First-principles data

Calculations on orthorhombic MnReV6 [Cmmm, orthorhombic] with r2SCAN yield a DOS within ~0.2 eV of E_F of 0.795 states/eV per atom.